DFT results

[r²SCANh] α-tin(II) pyrophosphate (space group P2₁/c, #14), metal: Li, role: cathode: mean discharge potential against lithium with a lower cut-off of 1.5 V = 2.62 V, specific capacity for lithium down to 1.5 V = 342 mAh/g, volumetric change when discharged against lithium to a 1.5 V cut-off = 22 %, maximum relative contribution of tin reduction to the capacity = 76 %
[r2SCAN] ZrSnO4 (space group P2/c): mean discharge potential against lithium with a lower cut-off of 1.5 V = 1.82 V, specific capacity for lithium down to 1.5 V = 326 mAh/g, volumetric change when discharged against lithium to a 1.5 V cut-off = 60 %, maximum relative contribution of tin reduction to the capacity = 100 %
[r2SCAN] alpha-bismuth(III) oxide: mean discharge potential against lithium with a lower cut-off of 1.5 V = 1.90 V, specific capacity for lithium down to 1.5 V = 345 mAh/g, volumetric change when discharged against lithium to a 1.5 V cut-off = 73 %, maximum relative contribution of bismuth reduction to the capacity = 100 %
[r²SCAN+U] FeMg₃O₄ (space group C2/m, #12): mean discharge potential against lithium with a lower cut-off of 1.5 V = 1.71 V, specific capacity for lithium down to 1.5 V = 174 mAh/g, volumetric change when discharged against lithium to a 1.5 V cut-off = 15 %, maximum relative contribution of iron reduction to the capacity = 100 %
[r²SCAN+U] grattarolaite (Fe₃O₇P) (space group R3m, #160): mean discharge potential against lithium with a lower cut-off of 1.5 V = 2.18 V, specific capacity for lithium down to 1.5 V = 583 mAh/g, volumetric change when discharged against lithium to a 1.5 V cut-off = 37 %, maximum relative contribution of iron reduction to the capacity = 100 %
[r²SCAN+U] Mg2FeO4 (space group Cmmm): mean discharge potential against lithium with a lower cut-off of 1.5 V = 2.29 V, specific capacity for lithium down to 1.5 V = 398 mAh/g, volumetric change when discharged against lithium to a 1.5 V cut-off = 27 %, maximum relative contribution of iron reduction to the capacity = 100 %